- ScAlSiO5 (space group Pnma): r²SCAN calculated density 3.13 g cm⁻³, energy above the convex hull of competing phases 53 meV/atom, energy of cohesion 6.66 eV per atom
- WTiO5 (space group P-1): r2SCAN+rVV10 calculated density 6.57 g cm⁻³, energy above the convex hull of competing phases 21 meV/atom, energy of cohesion 6.70 eV per atom
- Cu2Se3 (space group Pnnm): r2SCAN+rVV10 calculated density 5.96 g cm⁻³, energy above the convex hull of competing phases 41 meV/atom, energy of cohesion 3.40 eV per atom, density of states at the Fermi level 0.55 per eV per atom
- Ti2AlN3 (space group P6_3mc): r²SCAN calculated density 4.61 g cm⁻³, energy above the convex hull of competing phases 128 meV/atom, energy of cohesion 6.27 eV per atom, density of states at the Fermi level 0.28 per eV per atom
- ordered K0.75Li0.25Ge (space group Pnma): r²SCAN calculated density 2.89 g cm⁻³, energy above the convex hull of competing phases -3 meV/atom, energy of cohesion 2.78 eV per atom
- AgNbLa2 (space group P-1): r²SCAN calculated density 7.05 g cm⁻³, energy above the convex hull of competing phases 45 meV/atom, energy of cohesion 4.38 eV per atom, density of states at the Fermi level 1.02 per eV per atom
- SnHg2SiAs4 (space group I-4): r2SCAN+rVV10 calculated density 6.80 g cm⁻³, energy above the convex hull of competing phases 31 meV/atom, energy of cohesion 2.79 eV per atom, density of states at the Fermi level 0.00 per eV per atom
- PuCuHg (space group P63/mmc): r²SCAN calculated density 13.91 g cm⁻³, energy above the convex hull of competing phases 27 meV/atom, energy of cohesion 2.76 eV per atom, density of states at the Fermi level 0.91 per eV per atom
- Nd2Tb4O10 (space group C2/m): r²SCAN calculated density 7.98 g cm⁻³, energy above the convex hull of competing phases 44 meV/atom
- RuNpMgO6 (space group Pmmm): r²SCAN calculated density 5.67 g cm⁻³, energy above the convex hull of competing phases 266 meV/atom, energy of cohesion 5.42 eV per atom
- NaSrMgBiSe (space group P4/nmm): vdW-DF3-opt2 calculated density 4.85 g cm⁻³, energy above the convex hull of competing phases 36 meV/atom
- FeNiSi (space group Pnma), no spin: r²SCAN calculated density 7.52 g cm⁻³, energy of cohesion 4.83 eV per atom, density of states at the Fermi level 0.836 per eV per atom